First-principles data

uncovered (111) face of copper, band of the antisymmetric Si-C stretch of CH3 bonded to Si (mixed with the rock of CH3 bonded to Si; 2 modes per cell) at the reacting site after the step SiMe3(NMe2) → SiMe3* + NMe2*, 0.9 nm² supercell by GGA-PBEsol (remark: such values missed their lab check in r2SCAN+rVV10; the product may have lower forms) -> harmonic wavenumber (intensity-weighted mean) 652 cm-1
the reaction CH3OH* → CH3O* + H* on Ru(10-15) precovered with 1.2 chd per nm², 1.69 nm² cell, chd: 1,3-cyclohexadiene by optB88-vdW//rev-vdW-DF2 (remark: the same calculation in rev-vdW-DF2 missed its lab check on clean surfaces' barriers) -> activation barrier from the adsorbed reactant 0.59 eV, reverse activation barrier from the separately adsorbed products 1.47 eV
the reaction NH2* + O* → NH* + OH* on Rh(100) by harmonic transition-state theory on RPBE//rev-vdW-DF2 (remark: the barrier may be too low, as DFT didn't follow the whole path) -> log10 of the forward rate constant in s⁻¹ (200 °C, per site at unit coverages) 7.8, log10 of the forward rate constant in s⁻¹ (300 °C, per site at unit coverages) 8.5, log10 of the forward rate constant in s⁻¹ (400 °C, per site at unit coverages) 9.1, log10 of the backward rate constant in s⁻¹ (300 °C, per site at unit coverages) 6.9
m-HfO2, (Y_Hf–Ta_Hf) defect complex, charge -1, spin 1/2, about C1 symmetry, nucleus: Ta with 7 O at 2.00 to 2.24 Å, part of the defect and with the most spin by DD-PBE0 on HSE06 geometries (remark: transition-metal guests' couplings missed their lab check; much of the isotropic part may be the PAW potential's error; the PAW potential made test molecules' isotropic parts too large; the orbital term is left out, and may be large; the isotropic part lacks core polarization) -> isotropic ¹⁸¹Ta hyperfine coupling a -537 MHz
one Mn atom on suspended single-layer 1H-MoSe2 with two adjacent Se2 double vacancies, each an empty column by r²SCAN+rVV10 (remark: this method missed its lab check; the path didn't fully converge) -> energy relative to the free atom (at the transition state for passing through) -3.04 eV, energy relative to bulk Mn (at the transition state for passing through) 0.41 eV, energy relative to an adatom on the pristine sheet (at the transition state for passing through) -2.16 eV
interstitial H in the HfO2/Ge(001) interface region, 5.3 Å inside the Ge at interface 2, the lower (001) face against HfO2, bonds to 2 Ge in the +1 charge state and to 1 Ge in the -1 charge state by HSE (remark: one site in one model; a metastable level; its depth differs with its charge; this method missed its lab check) -> transition level above valence band of Ge (+1/0) 0.64 eV, transition level below conduction band of Ge (+1/0) 0.03 eV, transition level above valence band of amorphous HfO2 (+1/0) 2.49 eV, transition level below conduction band of amorphous HfO2 (+1/0) 3.06 eV
VN in P-6m2, No. 187, Ni_N, element-rich limits at μi = μi(pure element) or where a vacancy formation energy reaches zero, other compounds neglected by RPBE on r²SCAN geometries (remark: not checked against measurements) -> solution energy (V-rich, Ni from bulk Ni) 4.86 eV, solution energy (N-rich, Ni from bulk Ni) 6.81 eV
a Se vacancy with added F near the interface of amorphous HfO2 on monolayer WSe2, 1.6 Å into the monolayer WSe2 from interface 1 by HISS (remark: one site in one model; shallow levels aren't counted; includes a wider rearrangement of the stack; its depth differs with its charge) -> stable charge with the Fermi level at the CBM of monolayer WSe2 -3 e